Computed values

With rev-vdW-DF2, we obtain for the band of the bend of OH bonded to Si (the higher in wavenumber of 2 such; one mode per cell) at the reacting site after the step O-H* + HfCp2Cl2 → O-Hf(C5H5)2Cl* + HCl on α-cristobalite SiO2(101) with 4.9 single silanols per nm² (1.6 nm² cell) (remark: not checked against measurements; the product may have lower forms) an I_IR per cell (E ⊥ surface) of 31 km/mol.